DFT results

With PBE+D3(BJ), we obtain for WMo3S8 [P-6m2] (-1% biaxial strain in the (0001) plane) a ΔE vs. the undeformed cell of 3.174 meV atom⁻¹ and a mean biaxial stress (tension positive) of -2.982 GPa.

With DFT-LDA, we obtain for Ru2MoHfN2 [P4mm] a density of 11.54 g/cc, a ⟨d_NN⟩ of 2.049 Å, a unit-cell edge length a of 2.967 Å, a c lattice constant of 8.247 Å and an average distance from the Hf site to its first coordination shell of 2.112 Å.

Calculations on HfTi3O8 [P-4m2] (+1% biaxial strain in the (100) plane, other dimensions held) with DFT (PBEsol) yield a ΔE vs. the undeformed cell of 2.726 meV atom⁻¹ and a mean biaxial stress (tension positive) of 4.019 GPa.

Calculations on ZnHgSeTe [R3m] (-3% biaxial strain in the (10-10) plane) with DFT (PBE) yield a ΔE vs. the undeformed cell of 11.37 meV atom⁻¹ and a mean biaxial stress (tension positive) of -1.934 GPa.

With MACE-MPA-0+D3(BJ) (machine-learned potential), we obtain for Nb2LiKO6 [R3] a volume per atom of 13 Å³/atom.

With DFT-LDA, we obtain for GaYScN3 [Cm] a harmonic average of the effective mass of holes over crystal directions of 0.479 m₀.

In experiments on unstrained PbTe (Fm-3m), the refractive index is 5.48 (at 18520 nm). In experiments on unstrained PbTe (cubic, Fm-3m), the electronic permittivity is 33. Calculations on altaite (PbTe) (+1.5% uniaxial deformation along [001]) with DFT (PBE) (remark: doubtful) yield a mean clamped-ion dielectric constant of 25.87 and a long-wavelength refractive index n_∞ averaged over polarisation directions of 5.086.

With PBE+D3(BJ), we obtain for ReSSe [P3m1] a volume per atom of 18 Å³/atom.

Calculations on Al6NbTi [Cmmm] with DFT (PBEsol) yield an E_f of -0.4 eV atom⁻¹.

Calculations on SnSi3C2Ge2 [P3m1] (biaxial ε_∥ = +1%, (0001) plane) with DFT-LDA yield a unit-cell edge length a of 3.603 Å, a c lattice constant of 23.84 Å, a density of 4.613 g/cc, a ⟨d_NN⟩ of 2.070 Å, a shortest center-to-vertex distance in the Ge coordination polyhedron of 2.286 Å and a maximum first-shell bond length around germanium of 2.383 Å.

With DFT (PBEsol), we obtain for a 2D sheet of VHfSiGeTe8 a total magnetic moment per atom of 0.1 μB per atom.

Calculations on ordered InP0.25As0.75 [P-43m] with DFT-LDA yield a volume per atom of 27 Å³/atom.